A Bi atom (bonded to 3 C) of gaseous triphenylbismuth (BiPh3) (isolated-molecule calculation) was studied in RPBE ΔSCF on r2SCAN+rVV10 geometries (remark: its lab check passed, but lacked some of these elements), where its core-level Bi 4f7/2 binding-energy shift (relative to Bi bonded to 3 C in gaseous BiMe3) equals -0.28 eV.